compound	system	method	remark	electrostatic potential offset Δφ of the upper layer relative to the lower (averaged over atomic positions) [mV]
AbBcBbA BcCaCcB-stacked bilayer WSi2N4 with parallel layer orientation	2 GPa pressure applied perpendicular to the layers, first letter is the lowest site, anion sites in capitals	HSE06 on r2SCAN+rVV10 geometries	not checked against measurements	183.5
α-In2Se3-type In2S3 bilayer with AcBbA BcCaB stacking and the fourfold-coordinated cations of both layers next to the interface	under +4% biaxial strain, stacking listed bottom to top, anions in uppercase	HSE06 on r2SCAN+rVV10 geometries	not checked against measurements	71.8